SevenNet-0 (machine-learned potential) run on Ti₂Cu₂WRu₃ [P4mm, No. 99] finished: energy of formation = -0.2 eV per atom
PET-MAD-S 1.6 (machine-learned potential) run on CaIn₂As [P4/mmm, No. 123] finished: energy of formation = -0.5 eV per atom
PBEsol+D3 run on Hg5SnSe5Te [Pmm2] finished: energy of formation = -0.1 eV per atom
PET-OMat-S (machine-learned potential) run on H₄MnSb₃NS₆ [R3, No. 146] finished: energy of formation = -0.3 eV per atom
MACE-MPA-0 (machine-learned potential) run on PtNi2In [I-4m2] finished: energy of formation = -0.2 eV per atom
MS-PBEl run on PbSn₄ZnSe₆ [P2/m, No. 10] finished: energy of formation = -0.3 eV per atom
DFT-HSE06 run on Au₃Ni₅ [I-4m2, No. 119], in the ferromagnetic phase (remark: doubtful: it includes the strain energy of another functional's geometry) finished: energy of formation = 0.0 eV per atom
MS-B86bl run on Nb₃Cr₃C₂N₄ [P3m1, No. 156] finished: energy of formation = -0.4 eV per atom
PET-MAD-S 1.6 (machine-learned potential) run on B₃Al₅As₃P₅ [R3m, No. 160] finished: energy of formation = -0.3 eV per atom
r²SCAN-L run on PdPtSi₂S₆ [Cm, No. 8] (remark: doubtful: it includes the strain energy of another functional's geometry) finished: energy of formation = -0.6 eV per atom
MACE-MPA-0 (machine-learned potential) run on CrNi₆Bi [P4/mmm, No. 123] finished: energy of formation = 0.1 eV per atom
DFT-PBEsol run on Al₇As₃Sb₄ [R3, No. 146] finished: energy of formation = -0.2 eV per atom
DFT-r2SCAN run on CsMg2Cd2As3 [Pmmm] finished: energy of formation = -0.6 eV per atom
GAM run on BaSnCl4 [P4/mmm] finished: energy of formation = -1.8 eV per atom
DFT-HSE06 run on CO₂ [Fm-3m, No. 225] (remark: doubtful: it includes the strain energy of another functional's geometry) finished: energy of formation = 2.9 eV per atom
DFT-PBEsol run on Li₂LaRuO₆ [Fm-3m, No. 225] finished: energy of formation = -1.6 eV per atom
DFT-r2SCAN run on Sn₃Pb₅O₈ [I4mm, No. 107] finished: energy of formation = -1.3 eV per atom
r²SCAN+D3(BJ) run on FePtSe [P-3m1, No. 164] finished: energy of formation = -0.1 eV per atom
WC run on LaNbCo₄ [F-43m, No. 216] (remark: doubtful: it includes the strain energy of another functional's geometry) finished: energy of formation = 0.1 eV per atom
DFT-PBEsol run on RuCoIr₆ [P4/mmm, No. 123] finished: energy of formation = 0.0 eV per atom
DFT-r2SCAN run on ordered Zr₀.₅Hf₀.₅Si₀.₅Ge₀.₅ [Pmmm, No. 47] finished: energy of formation = -0.5 eV per atom
DFT-PBEsol run on ordered Ba₀.₂₅Sr₀.₇₅HfO₃ [Amm2, No. 38] finished: energy of formation = -3.5 eV per atom
DFT-PBEsol run on SrCa₂Ni₉ [R-3m, No. 166] finished: energy of formation = -0.1 eV per atom
PET-OMat-S (machine-learned potential) run on Pd₃Pt [P6₃/mmc, No. 194] finished: energy of formation = 0.0 eV per atom
PET-OMat-S (machine-learned potential) run on Ta₂MoSi₂C₅ [P3m1, No. 156] finished: energy of formation = 0.1 eV per atom
DFT-HSE06 run on PdRu₈ [I4/mmm, No. 139] finished: energy of formation = 0.2 eV per atom
optB88-vdW run on MnGeSb₂O₈ [Cmmm, No. 65] (remark: not the ground state; doubtful: it includes the strain energy of another functional's geometry) finished: energy of formation = -1.5 eV per atom
DFT-r2SCAN run on Cu₂ZnZrS₄ [Pmn2₁, No. 31] finished: energy of formation = -1.0 eV per atom
DFT-r2SCAN run on MnFe2Al4 [R-3m] finished: energy of formation = -0.2 eV per atom
DFT-r2SCAN run on CaHf₂Pt₃ [P4/mmm, No. 123] finished: energy of formation = -1.1 eV per atom
PET-OMat-S (machine-learned potential) run on β-SnS [Cmcm] (remark: doubtful: it includes the strain energy of another functional's geometry) finished: energy of formation = -0.4 eV per atom [experiment: SnS (Pnma): formation enthalpy -100 kJ/mol (298 K)]
PET-OMat-S (machine-learned potential) run on Co₆InSb [P4/mmm, No. 123] finished: energy of formation = 0.2 eV per atom